Calculated properties

Na3CuAs3 (space group C2/m) by DFT-r2SCAN => absorption cross section per unit volume of a small sphere in water from 400 to 700 nm 12 μm²/μm³, absorption cross section per unit volume of a small sphere in water from 700 to 1350 nm 11 μm²/μm³
Rh2CrSn (space group P4/mmm) by DFT-r2SCAN => absorption cross section per unit volume of a small sphere in water from 400 to 700 nm 15 μm²/μm³, absorption cross section per unit volume of a small sphere in water from 700 to 1350 nm 4.1 μm²/μm³
Sr3Pd4Bi4 (space group Immm) by r2SCAN+rVV10 => absorption cross section per unit volume of a small sphere in water from 400 to 700 nm 21 μm²/μm³, absorption cross section per unit volume of a small sphere in water from 700 to 1350 nm 9.6 μm²/μm³
CrFe6Ge (space group Pm-3) by DFT-r2SCAN => absorption cross section per unit volume of a small sphere in water from 400 to 700 nm 13 μm²/μm³, absorption cross section per unit volume of a small sphere in water from 700 to 1350 nm 3.8 μm²/μm³
Ca3Pd3Ag (space group Cmcm) by DFT-r2SCAN => absorption cross section per unit volume of a small sphere in water from 400 to 700 nm 30 μm²/μm³, absorption cross section per unit volume of a small sphere in water from 700 to 1350 nm 7.2 μm²/μm³
Ti6IrAu (space group Pm-3) by DFT-r2SCAN => absorption cross section per unit volume of a small sphere in water from 400 to 700 nm 17 μm²/μm³, absorption cross section per unit volume of a small sphere in water from 700 to 1350 nm 3.2 μm²/μm³
MnCuZn4 (space group P4/mmm) by DFT-r2SCAN => absorption cross section per unit volume of a small sphere in water from 400 to 700 nm 15 μm²/μm³, absorption cross section per unit volume of a small sphere in water from 700 to 1350 nm 4.4 μm²/μm³
TiNiRhSn (space group I-4m2) by DFT-r2SCAN => absorption cross section per unit volume of a small sphere in water from 400 to 700 nm 9.6 μm²/μm³, absorption cross section per unit volume of a small sphere in water from 700 to 1350 nm 3.5 μm²/μm³
Zr2B (space group Cmcm) by DFT-r2SCAN => absorption cross section per unit volume of a small sphere in water from 400 to 700 nm 17 μm²/μm³, absorption cross section per unit volume of a small sphere in water from 700 to 1350 nm 5.3 μm²/μm³
SrPdAs (space group P63/mmc) by DFT-r2SCAN => absorption cross section per unit volume of a small sphere in water from 400 to 700 nm 28 μm²/μm³, absorption cross section per unit volume of a small sphere in water from 700 to 1350 nm 8.4 μm²/μm³
Sc3Ru4In (space group R-3m) by DFT-r2SCAN => absorption cross section per unit volume of a small sphere in water from 400 to 700 nm 16 μm²/μm³, absorption cross section per unit volume of a small sphere in water from 700 to 1350 nm 6.5 μm²/μm³
SrAl2Si2 (space group Pnma) by DFT-r2SCAN => absorption cross section per unit volume of a small sphere in water from 400 to 700 nm 6.1 μm²/μm³, absorption cross section per unit volume of a small sphere in water from 700 to 1350 nm 0.88 μm²/μm³
Y5GeAs4 (space group I4/m) by DFT-r2SCAN => absorption cross section per unit volume of a small sphere in water from 400 to 700 nm 15 μm²/μm³, absorption cross section per unit volume of a small sphere in water from 700 to 1350 nm 9.6 μm²/μm³
V6CrAl (space group Pm-3) by DFT-r2SCAN => absorption cross section per unit volume of a small sphere in water from 400 to 700 nm 11 μm²/μm³, absorption cross section per unit volume of a small sphere in water from 700 to 1350 nm 3.1 μm²/μm³
Mg2PtSi2 (space group C2/m) by DFT-r2SCAN => absorption cross section per unit volume of a small sphere in water from 400 to 700 nm 13 μm²/μm³, absorption cross section per unit volume of a small sphere in water from 700 to 1350 nm 6.9 μm²/μm³
Pt5Zn2Ge (space group Pbam) by DFT-r2SCAN => absorption cross section per unit volume of a small sphere in water from 400 to 700 nm 15 μm²/μm³, absorption cross section per unit volume of a small sphere in water from 700 to 1350 nm 2.5 μm²/μm³